Calculated properties

Crystal; System; Functional; Remark; Huang–Rhys factor for lattice relaxation after the charge-state change +1 → 0, evaluated in charge state 0
α-quartz SiO2; interstitial sodium (Na_i), total magnetization (μB): 0 for q = +1, 1 for q = 0; r2SCAN; "one charge is never the lowest (negative U); one vibration describes it poorly; from an extrapolated curve; such values missed their lab check"; 110